DFT results

orthorhombic Ca2YGa8 (Immm, No. 71) was studied in DFT (r2SCAN), where its nearest neighbours (Ga–Ga) equals 2.40 Å, its nearest neighbours (Y–Ga) equals 3.19 Å and its nearest neighbours (Ca–Ga) equals 3.23 Å.

Within r2SCAN+rVV10, C8H6Mn2O6S3 (P21/m) is found to have a nearest neighbours (H–C) of 1.09 Å, a nearest neighbours (C–O) of 1.15 Å, a nearest neighbours (Mn–C) of 1.78 Å, a nearest neighbours (C–S) of 1.80 Å and a nearest neighbours (S–S) of 2.05 Å.

triclinic C15H15ClF3NO3S (P-1, No. 2) was studied in r2SCAN+rVV10, where its nearest neighbours (H–N) equals 1.02 Å, its nearest neighbours (C–H) equals 1.08 Å, its nearest neighbours (C–O) equals 1.22 Å, its nearest neighbours (C–C) equals 1.33 Å, its nearest neighbours (C–F) equals 1.34 Å and its nearest neighbours (C–N) equals 1.38 Å.

Within r2SCAN+rVV10, monoclinic CsNaInI3 (P2_1/m, No. 11) is found to have a nearest neighbours (In–I) of 3.16 Å, a nearest neighbours (Na–I) of 3.16 Å and a nearest neighbours (Cs–I) of 3.78 Å.